Computed values

r²SCAN run on Fe2 Mn2 Ni1 Pd3 (F222, no. 22) finished: total magnetic moment per atom = 2.1 μB/atom
r²SCAN run on Al2 Au1 Co2 Ir1 Mn2 (P-4m2, no. 115) finished: total magnetic moment per atom = 1.3 μB/atom
TM run on Co1 Ni4 Rh4 (I4/mmm, no. 139) finished: total magnetic moment per atom = 0.7 μB/atom
PBEsol+U run on double perovskite In₂MnNiO₆, (010) slab, 10.6 Å thick film finished: total magnetic moment per atom = 0.5 μB/atom
PBEsol run on Co1 Pt8 (I4/mmm, no. 139), (110) slab, 5.8 Å thick film finished: total magnetic moment per atom = 0.4 μB/atom
r2SCAN+rVV10 run on Cu2 Fe1 Pd8 (C2/m, no. 12) finished: total magnetic moment per atom = 0.5 μB/atom
HISS run on FePd2Cu (I4/mmm), (100) surface, 5.8 Å film (remark: doubtful: the cells may be in different spin or electronic states, so their differences needn't come from the stated change) finished: total magnetic moment per atom = 1.0 μB/atom
r²SCAN run on Ba3 Fe1 O9 Ta2 (P-3m1, no. 164) finished: total magnetic moment per atom = 0.3 μB/atom
HSE06 run on Co3 Ni3 Pt1 (P6₃/m, no. 176) finished: total magnetic moment per atom = 1.3 μB/atom
HSE06 run on Al5 Co1 Cu2 Rh2 (Amm2, no. 38) finished: total magnetic moment per atom = 0.1 μB/atom
PBEsol run on hexagonal UPt₃ finished: total magnetic moment per atom = 0.3 μB/atom
optB88-vdW run on C1 Mn2 Sc1 Si2 Y1 (Cm, no. 8), (010) slab, 7.4 Å thick film finished: total magnetic moment per atom = 0.4 μB/atom
PBEsol+SOC run on MnGaSn (I4/mmm) finished: total magnetic moment per atom = 0.7 μB/atom
HSE06 run on bcc Fe (Im-3m), (110) surface, 11.8 Å film finished: total magnetic moment per atom = 2.8 μB/atom
BEEF-vdW run on Fe2 Ni5 Pt2, (100) thin film, thickness ≈ 12 Å, indices referred to the ordered cell finished: total magnetic moment per atom = 1.1 μB/atom
vdW-DF-cx run on BaSr2FeO5, (010) film, about 12 Å thick (on the ordered crystal's own axes) finished: total magnetic moment per atom = 0.4 μB/atom